DFT results

Crystal	Symmetry	Case	Theory	Remark	Result
beta-gallium(III) oxide	C2/m	C at the O position complexed with Ge at the Ga position, most stable geometry for each charge state	HSE06	the supercell may bias an open shell's anisotropy; not checked against measurements	defect level E(+1/0) − E_v, hydrostatic strain with ΔV/V₀ = -1.5% 3.073 eV; defect level E(+1/0) − E_v, hydrostatic strain with ΔV/V₀ = +1.5% 3.087 eV; Fermi level above E_V at which the stable charge state changes between +1 and 0, with -2% biaxial strain in the (001) plane 2.835 eV; Fermi level above E_V at which the stable charge state changes between +1 and 0, with +2% biaxial strain in the (001) plane 3.198 eV; Fermi level above E_V at which the stable charge state changes between +1 and 0, at -1% strain under uniaxial stress along [100] 3.002 eV; Fermi level above E_V at which the stable charge state changes between +1 and 0, at +1% strain under uniaxial stress along [100] 3.154 eV
hydroxylated anatase TiO2(001), with 4.7 terminal OH per nm²	-	band of the torsion of OH bonded to Ti (mixed with the bend of OH bonded to Ti; the higher in wavenumber of 2 such; one mode per cell), 1.3 nm² cell	r2SCAN+rVV10	such values missed their lab check in r2SCAN+rVV10; the real surface's full reconstruction is left out	harmonic frequency 1015 1/cm; harmonic band position after H → D exchange 745 1/cm
amorphous gallium-zinc oxide (5:1 Ga:Zn)	-	O atom (bonded to 2 Ga and 1 Zn; 3.02 Å from the defect) at an O vacancy (charge 0; the missing O was bonded to 3 Ga; nearest metals Ga at 1.5 Å, Ga at 1.5 Å, Ga at 2.4 Å, Ga at 2.9 Å and Ga at 3.3 Å)	LAK on r2SCAN geometries	such values missed their lab check; a learned potential made the glass	¹⁷O NMR quadrupolar coupling parameter C_Q 6.01 MHz
gas-phase proton-transfer reaction Ti(CH3O)3I + CH3OH → Ti(CH3O)4 + HI	-	-	PBE0-D3(BJ)//ωB97X-D3(BJ)	the same calculation in ωB97M-V missed its lab check on transition metals' reaction enthalpies	ΔH_rxn at 298 K 30.8 kJ/mol
diamond-cubic Ge	Fd-3m	Tc on Ge's site, in its lowest form at each charge	HSE06	-	one third of the trace of the isotropic elastic dipole tensor, Tr(P)/3, in the -1 charge state with the Fermi energy at the valence-band edge (positive if the defect expands the lattice) -0.6 eV
monoclinic zirconium dioxide	-	Ga at the Zr position complexed with Ta at the Zr position, charge -1, spin 1/2, about C1 symmetry, nucleus: Zr with 7 O at 2.06 to 2.33 Å, 3.27 Å from the atom with the most spin	DD-PBE0 on HSE06 geometries	hardly checked against measurements for such a metal; the isotropic part lacks core polarization	axial hyperfine parameter b of ⁹¹Zr (defined by A∥ = a + 2b) 1.91 MHz
the aqueous cleavage of the Si-C bond of SiF3-CH2OH (a cluster model of a low-k film, as made or after a plasma) by F⁻	-	3 further explicit waters, etchant at 1 mol/L, associative path	LC-ωPBE-D3(BJ)/SMD//B3LYP-D4	this method missed its lab check; no saddle was found, so a constrained structure stands in for it	G(TS1) − G(separated reactants) for Si–F formation at 25 °C 32.4 kJ/mol
polar o-Hf0.5Zr0.5O2 with 12.5% of the cations replaced by Eu and 3.12% of the O sites left vacant as compensation	-	zero external stress, random alloy modelled by one Hf14Zr14Eu4O62 SQS	r2SCAN+rVV10	-	density 8.089 g cm⁻³; effective infrared-active mode frequency 285 1/cm
amorphous indium-zinc oxide (1:5 In:Zn)	-	O atom (bonded to 3 Zn; to 4 Zn without the defect; 2.97 Å from the defect) at an O vacancy holding two H (charge 0; as two H on metals; the missing O was bonded to 4 Zn; nearest metals Zn at 1.7 Å, Zn at 2.0 Å, Zn at 2.1 Å, Zn at 2.6 Å and In at 3.1 Å)	r2SCAN	not checked against measurements; a learned potential made the glass; with the core hole its sign may differ	initial-state chemical shift of the O 1s binding energy from its mean in the defect-free film -0.61 eV; O 1s BE shift (initial state only, same atom, defective minus pristine) -0.12 eV
reaction HfCp2Cl* → HfCpCl* + (Cp)* on Si-terminated HfSi(210) (axes b < c < a)	-	-	RPBE//rev-vdW-DF2	-	transition-state energy relative to the adsorbed reactant 0.21 eV
bare, unpassivated (110) NiAl	-	Cl atom (bonded to Nb, and to Al of the surface; one of 4 alike) of intact adsorbed NbCl5, 1.08 nm⁻² coverage	RPBE ΔSCF on r2SCAN+rVV10 geometries	not checked against measurements	ΔE_B(Cl 2p3/2) + Φ(adsorbate-free surface), relative to the average over 5 Cl bonded to Nb in gaseous NbCl5 -2.57 eV
reaction SiCl* + H* → HCl* + Si* on Si/Ti-terminated Ti5Si3(0001)	-	-	harmonic transition-state theory on r2SCAN+rVV10//rev-vdW-DF2	the same calculation in rev-vdW-DF2 missed its lab check on barriers; run without spin, with rev-vdW-DF2's change with spin added; the program warned about an electronic state; only an estimate, as no saddle converged	log10 of the forward rate constant in s⁻¹ at 200 °C, per site at unit coverages -11.9; log10 of the forward rate constant in s⁻¹ at 300 °C, per site at unit coverages -7.6; log10 of the forward rate constant in s⁻¹ at 400 °C, per site at unit coverages -4.5; log10 of the backward rate constant in site⁻¹ s⁻¹ at 300 °C and unit coverages 11.7
clean rhenium (0001) surface	-	ordered monolayer of the carboxylic acid C7H6O2 (R-COOH → RCOO* + ½ H2, R = phenyl), Γ = 3.81 molecules nm⁻², 2/cell	BEEF-vdW on rev-vdW-DF2 geometries	not checked against measurements	Φ_bare 5.24 eV
V_C near the interface of SiO2 on the polar faces of 4H-SiC, model 3	-	Si-coordinated site (CN = 4) in 4H-SiC, d = 1.2 Å from interface 1, (0001) Si face in contact with SiO2	HSE06	one site in one model; this method missed its lab check	isotropic hyperfine coupling constant A_iso of the 29Si nucleus with the most spin density, charge state -1 -543.5 MHz
second intermediate in the aqueous cleavage of the Ge-Ge bond of Ge(GeH3)2F-GeH3 (a cluster model of germanium) by OH⁻	-	3 further explicit waters, etchant at 1 mol/L, associative path; at this point: with the bond broken and a new group on the center	B3LYP-D4/C-PCM	-	Ge(central)–Ge(leaving) bond length 4.159 Å; interatomic distance between Ge and O in the new bond 1.814 Å; entering group–reaction centre–leaving group bond angle 96 deg
breakdown of Al(CH3)3F already adsorbed on platinum (111) into Al(CH3)2F* and CH3*	-	-	RPBE//rev-vdW-DF2	a bond is so stretched that an adsorbate may be little more than its pieces	transition-state energy relative to the adsorbed reactant 0.19 eV
clean tungsten (110) surface	-	ordered monolayer of the phosphonic acid C6H2F5O3P (R-PO(OH)2 → RPO3H* + ½ H2, R = pentafluorophenyl), Γ = 4.04 molecules nm⁻², 2/cell	rev-vdW-DF2	this kind of calculation missed its lab check	monolayer thickness (top atom of the uncoated surface to top atom of the molecules, excluding H) 8.7 Å
Cd substituting for Ti at the (11-21)[1-100] symmetric tilt grain boundary in hcp Ti	-	36-site bicrystal, 5.1 Å wide at its narrowest, GBs every 13 Å, one Cd atom per 0.25 nm² of GB, strained along the GB normal at 0 K with lateral lattice constants fixed, ε = 0 at the pristine bicrystal length, positive = tensile	r2SCAN	a lower structure of the boundary may exist; the cell's two boundaries interact; the boundary hardly binds this guest, so it's unlikely to reach this coverage	normal stress under 15.75% tensile strain 14.6 GPa
monoclinic hafnia	-	Mg at the Hf position complexed with interstitial Cu, charge 0, spin 1/2, about C1 symmetry, nucleus: Hf with 7 O at 2.00 to 2.28 Å, 3.77 Å from the atom with the most spin	HSE06	hardly checked against measurements for such a metal; the isotropic part lacks core polarization	¹⁷⁷Hf Fermi contact hyperfine interaction 4.03 MHz; dipolar ¹⁷⁷Hf hyperfine coupling constant T (A∥ = a_iso + 2T) 0.76 MHz
perovskite-type BaTiO3 in which magnesium replaces 1 of the titanium atoms and lanthanum replaces 2 of the barium atoms in 8 formula units	-	lowest-energy configuration found, zero stress, space group Cm, pseudocubic axes with a ≤ b ≤ c	PBEsol	not checked against measurements; functionals disagree on whether it's polar; includes local shifts around the defects	mean Ti polar displacement along the a axis 0.019 Å; average Ti polar off-centering along b 0.094 Å; mean polar off-centring of titanium along the c axis 0.094 Å
the reaction CH3CH2OH* → CH3CH2O* + H* on Rh(111) precovered with 1.9 acac per nm²	-	1.57 nm² cell, acac: acetylacetonate	r2SCAN+rVV10//rev-vdW-DF2	not checked against measurements; the slab's lower magnetic state isn't used	Δ_rE for separately adsorbed species 0.06 eV
wet-chemical oxidation of silicon by an aqueous HF/H2O2 mixture as modeled at the Si-Si bond of the SiH(OH)2-SiH3 cluster	-	3 additional explicit water molecules, 1 M preassociated etchant, stepwise oxidation	LC-ωPBE-D3(BJ)/SMD//B3LYP-D4	this method missed its lab check; in ωB97M-V/SMD it lies below a neighboring minimum, so is no barrier from that side	Gibbs free energy of the first transition state (Si-O bond formation and H transfer) relative to the separated reactants at 25 °C 52.2 kJ/mol
InGaZnO4:Sr (R3m, 11.1% substitution on the Zn site, [Sr] = 1.4×10²¹ cm⁻³)	-	gallium and zinc occupying different crystal layers, neutral dopant superlattice, r2SCAN cell parameters of the undoped host, SOC excluded	TASK on r2SCAN geometries	the same calculation in HSE06 missed its lab check	calculated Δ(E_C − E_V) on doping for the host-like band edges 0.160 eV
O2 adsorbed on zb-ZnS(110) with one H2S per top-layer Zn, 1/3 dissociated into SH and H	-	coverage 0.82 per nm², reacted: split into OH2 (with H2 from the surface, on Zn) and O (on S), 1 O-O bond opened	rev-vdW-DF2//r2SCAN+rVV10	not checked against measurements; other products may be lower	reactive adsorption energy from the gas (negative if exothermic) -2.92 eV
amorphous SiO2 with an areal fluorine density of 4.1 atoms/nm²	-	etch step (*O)SiF3 + ClF3(g) → *OClF2 + SiF4(g) (ClF3 breaking the last Si-O back bond; once the site has reacted with 2 HF), Si site with initial Si-F bond lengths of 1.56, 1.57 and 1.57 Å and Si-O of 1.60 Å, cleavage of the 1.60 Å bond, 1.45 nm² surface cell	r2SCAN+rVV10	one patch of a glass that a learned potential made; one site of one small amorphous model; the surface is metastable, as it has a lower form	Si-F distance at the transition state (a bond that the reaction forms) 1.67 Å; O-Cl distance at the transition state (a bond that the reaction forms) 2.06 Å; scissile F–Cl bond length in the transition structure 2.21 Å; scissile Si–O bond length in the transition structure 1.86 Å
non-crystalline In–Ga–Zn oxide with [In]:[Ga]:[Zn] = 1:1:4	-	Zn atom (bonded to 4 O at 1.91 to 2.08 Å), defect-free quenched configuration #5	HSE06 on r2SCAN geometries	such values missed their lab check; a learned potential made the glass	⁶⁷Zn quadrupole coupling C_Q (eQV_zz/h) 24.3 MHz
luzonite-type AlAs4Ga3	-	interstitial Si, ordered alloy	DD-RSH-CAM	a charge may not be stable; a lower state may be missing; the guest may have taken a host atom's site; a further charge may be stable; this method missed its lab check	maximum stable charge state 4 e
two GaSe-type In2SeTe layers, Se-In-In-Te (from the bottom) on Te-In-In-Se (from the bottom), AbbA CbbC stacked	-	site letters run upward through the stack, cations lowercase and anions uppercase	rev-vdW-DF2	not checked against measurements	interlayer shear mode of rigid layers 16.0 1/cm; rigid-layer breathing mode frequency 21.4 1/cm
the aqueous cleavage of the Zr-O bond of Zr(OH)3-OZr(OH)3 (a cluster model of ZrO2) by acid hydrolysis with H3O⁺	-	3 further explicit waters, etchant at 1 mol/L, hydrolysis	B3LYP-D4/C-PCM	this method missed its lab check; the metal has fewer neighbors than in many solids, so may react far more easily than its film; the metal may hold too few waters; ωB97M-V's barriers on metals are below measured ones; forms with a further bridge, which can be much lower, were left out	increase in Gibbs energy at 25 °C across the pair of points setting the barrier in ωB97M-V 47.7 kJ/mol
θ-Al2O3	C2/m	Hf on Al's site next to Mg on Al's site, charge +1, spin 1/2, on the Al site with 6 O at a mean 1.93 Å and the Al site with 6 O at a mean 1.93 Å, about C1 symmetry, nucleus: O with 2 Al at 1.83 to 1.96 Å and 1 Mg at 2.08 Å, with the most spin	HSE06	HSE06, which gave the structure, may spread the hole too far	Fermi contact hyperfine coupling a_iso of ¹⁷O -49.6 MHz; axial component of the ¹⁷O hyperfine tensor, (A∥ − A_iso)/2 -119 MHz; ¹⁷O nuclear quadrupole coupling e²Qq/h -13.6 MHz; EFG asymmetry parameter η 0.34; integrated spin magnetization in the atom's Voronoi volume 0.788 electrons; integrated s spin density inside the atomic PAW sphere 0.012 electrons
Ni(CH3NC(CH3)NCH2)(Me-amd) adsorbed on Ni/Si-terminated NiSi(010) (axes b < a < c)	-	Me-amd: N,N'-dimethylacetamidinate	r2SCAN+rVV10//rev-vdW-DF2	the same calculation in rev-vdW-DF2 missed its lab check; the surface itself rearranges	reaction energy to form it from solid nickel and gaseous CH4, NH3 and H2 6.34 eV
sinoite (disilicon dinitride oxide)	-	C at the N position complexed with C at the N position, charge 0, spin 1, about C1 symmetry, nucleus: Si with 1 O at 1.62 Å, 2 N at 1.72 to 1.73 Å and 1 C at 1.80 Å, 4.15 Å from the atom with the most spin	DD-PBE0 on HSE06 geometries	-	integrated spin magnetization in the atom's Voronoi volume 0.015 electrons